LAK on r²SCAN geometries predicts that rutile GeO2 (P42/mnm) with Zr on 6.25% of the Ge sites (2.2×10²¹ cm⁻³) (periodic array of neutral dopants, at the undoped r2SCAN lattice, no spin-orbit coupling) (remark: not checked against measurements) has a centroid of the lowest Zr d-derived conduction-band level above the VBM of 4.60 eV, a bottom edge of the lowest conduction-band Zr d level, measured from the VBM of 4.50 eV, an upper edge of the lowest Zr d resonance inside the conduction band, referenced to the VBM of 4.76 eV, a filling fraction of the lowest-lying Zr d state in the conduction band of 0.0 % and a Zr-projected weight of the lowest Zr d state in the conduction band of 68 %.